Computed values

compound & case & functional & remark & intrinsic-atomic-orbital (IAO) charge of N (ground state) [e] \\
\hline
bilayer of a-Al$_2$O$_3$ on top of a-InGaZnO$_4$ & added N atom (bonded to 1 N at 1.35 Å, 1 Al at 2.01 Å, 1 Zn at 2.03 Å and 1 In at 2.18 Å; 0.1 Å into the amorphous InGaZnO4 from the interface) at an O vacancy with 2 N in place of 2 O beside it (charge +3; spin moment 1 μB; 0.5 Å into the amorphous Al2O3 from the interface) in a stack & HSE & one small model of the interface; includes a wider rearrangement of the stack; an unsure alignment; atoms move off their sites & -0.63 \\
Al2O3 on Ge(001) & added N atom (bonded to 3 Ge at 1.89 to 2.01 Å; 1.1 Å into the Ge from the interface) at a Ge dangling bond (backed by three Ge) with N in place of the Ge (charge 0; 1.1 Å into the Ge from the interface) in a stack & HSE & one small model of the interface & -0.83 \\
Si$_3$N$_4$ on the polar planes of Al$_{0.25}$Ga$_{0.75}$N & N atom (bonded to 4 Si at 1.73 to 1.93 Å; 5.0 Å from the defect's centre; 5.5 Å into the amorphous Si3N4 from the interface at the metal face (0001) of Al0.25Ga0.75N) at an N vacancy (charge +3; 3.7 Å into the amorphous Si3N4 from the interface at the N face (000-1) of Al0.25Ga0.75N) in a stack & HSE & one small model of the interface; includes a wider rearrangement of the stack; atoms move off their sites; a bond of the stack has broken & -1.03 \\
Al$_2$SiO$_5$/GaN(0001) interface & N atom (bonded to 1 Si at 1.89 Å and 3 Ga at 1.95 to 1.98 Å; bonded to the added Si; 1.6 Å into the GaN from the interface at the Ga face (0001) of GaN) at a Ga dangling bond (backed by three N) with Si in place of the Ga (charge 0; 0.7 Å into the GaN from the interface at the Ga face (0001) of GaN) in a stack & HSE & one small model of the interface & -0.87 \\